{"compound": "second transition state in the aqueous cleavage of the Si-N bond of Si(OSiH3)(NH2)2-NHSiH3 (a cluster model of silicon oxynitride) by H3PO4 with H3O⁺", "system": "3 further explicit waters, etchant at 1 mol/L, its parts already together, associative path; at this point: Si-O forms", "method": "B3LYP-D4/C-PCM", "Si-N bond distance (bond to the leaving group) [Å]": 1.748, "magnitude of the unstable-mode frequency [cm^-1]": 75, "forming Si–O bond distance [Å]": 2.636, "angle between the forming bond and the leaving-group bond [degrees]": 77}